Crystal & System & Functional & Remark & log₁₀ of the net reaction rate per surface site (s⁻¹) at 250 °C, side reactions ignored & log₁₀ of the net reaction rate per surface site (s⁻¹) at 350 °C, side reactions ignored \\
\hline
amorphous HfO$_2$ with 6.7 OH/nm² & reaction O-[C5H13O2Si]* + Hf(NEtMe)4 → O-Hf(NEtMe)3* + [C5H13O2Si]NEtMe* (Hf(NEtMe)4 = tetrakis(ethylmethylamido)hafnium) at a full inhibitor layer of trimethoxy(propyl)silane (bound by Si(nPr)(OMe)3 + H* → SiC5H13O2* + CH4O; 2.5 per nm²), less one molecule per cell,, 1.19 nm² cell, gas at 10 Pa & transition-state theory on HSE06-D3(BJ)//r2SCAN+rVV10 & not checked against measurements; a by-product's leaving isn't counted; an unconfirmed saddle; crowded by its periodic images; one patch of a glass that a learned potential made; other bonds change too; the product can fall back, so it assumes a further step that takes 1 s; with estimated vibrations & -16.9 & -17.1 \\